Computed values

Mg8RhAg2 (Immm) was studied in r²SCAN, where its resistivity times mean free path along worst axis equals 24.0 ×10⁻¹⁶ Ω m².

GeIrLaO (P4/nmm, #129) was studied in HSE, where its calculated band gap equals 0.00 eV.

Within r²SCAN+rVV10, AgAsNaRb (P21/m, #11) is found to have an energy above hull of 26 meV/atom, a cohesive energy of 2.48 eV/atom and a density of 4.42 g/cm³.

CsAg2AsO4 (I-42m) was studied in r²SCAN shifted to the HSE06 gap, where its calculated onset above band gap equals 0.79 eV, its onset of direct absorption at 10 per μm equals 4.99 eV, its direct absorption at 589 nm equals 0.00 per μm and its efficiency of an ideal solar cell 0.5 μm thick by direct absorption equals 2.2 %.